{"compound": "Au8SiGeO8", "space_group": "P-4", "method": "r²SCAN0", "remark": "doubtful: it includes the strain energy of another functional's geometry", "formation energy referenced to the P42/n phases of Au4SiO4 and Au4GeO4 [meV per atom]": -0.252}
{"compound": "Nb5Se4", "space_group": "I4/m", "system": "Pt-for-Nb substitution (12-fold site), Pt doping level: 20%", "method": "r2SCAN", "unit-cell parameter a [Å]": 10.11, "unit cell dimension c [Å]": 3.278, "doped-site bond distance d_avg, averaged over the 12 nearest neighbours [Å]": 2.900, "change in cell volume per atom [%]": -1.866}
{"compound": "Pt2Y7Se2 (010)", "space_group": "Imm2", "system": "film thickness 7.5 Å", "method": "HSE06", "remark": "doubtful: it includes the strain energy of another functional's geometry", "γ_surf [J/m^2]": 1.48}
{"compound": "SnZnMg", "space_group": "Cmc2_1", "system": "In-for-Zn substitution, 1 out of 8", "method": "r²SCAN+rVV10", "remark": "doubtful: it includes the strain energy of another functional's geometry", "substitution energy E_sub [eV]": 0.48}
{"compound": "AlGaZnO4", "space_group": "Imma", "method": "PBEsol", "calculated E_g [eV]": 3.14}
{"compound": "CaYPt2", "space_group": "Fm-3m", "system": "(110) surface, 4.9 Å film", "method": "optB88-vdW", "remark": "doubtful", "WF [eV]": 2.48}
{"compound": "InTi2Hf3", "system": "(010) thin film, film thickness ca. 13 Å, Miller indices {110} in the underlying tetragonal lattice, Zr substitution at the outermost Ti positions", "method": "r2SCAN", "remark": "doubtful", "WF [eV]": 4.17}
{"compound": "AlGa3N2P2", "space_group": "R3m", "method": "LDA", "remark": "doubtful: it includes the strain energy of another functional's geometry", "ΔE_f [eV atom⁻¹]": -0.41}
{"compound": "Co3Ta", "space_group": "I4/mmm", "system": "Nb-for-Ta substitution, 1 out of 8", "method": "r2SCAN", "unit-cell parameter a [Å]": 3.608, "unit cell dimension c [Å]": 7.437, "doped-site bond distance d_avg, averaged over the 12 nearest neighbours [Å]": 2.578, "change in cell volume per atom [%]": 0.057}
{"compound": "Cd7PbS8", "space_group": "Amm2", "method": "SevenNet-l3i5 (machine-learned potential)", "ΔE_f [eV atom⁻¹]": -0.60}
{"compound": "Cu4RuNb", "space_group": "F-43m", "method": "HSE06", "ΔE_f [eV atom⁻¹]": 0.04}
{"compound": "CsClF2", "space_group": "R-3m", "system": "neutral missing F atom, 32-atom simulation cell", "method": "PBEsol", "calculated ε(lowest unoccupied) − ε(highest occupied) [eV]": 1.227}